Calculated properties

| formula | space group | case | theory | result |
|---|---|---|---|---|
| MnS | #119 | In-on-Mn substitution, on 1 of 16 sublattice sites | HSE12 | calculated largest energy gap near the Fermi level 2.257 eV; calculated ε(lowest unoccupied) − ε(highest occupied) 0.855 eV; total spin magnetic moment of the cell 4 Bohr magnetons; largest local magnetic moment (spin contribution) 4.493 Bohr magnetons |
| NbWSnS6 | - | Se-on-S substitution (next to 2 Nb and 1 W) in a sheet, on 1 of 30 sublattice sites | mBEEF | WF 6.08 eV |
| MgCdTe2 | #160 | Ag-on-Mg substitution (site 1 of 2), on 1 of 8 sublattice sites | PBEsol | substitutional energy 2.33 eV |
| Zr6RhAl2 | P-62m | Ge substituting for Al, 1 in 6 | HSE06 | substitutional energy -0.99 eV |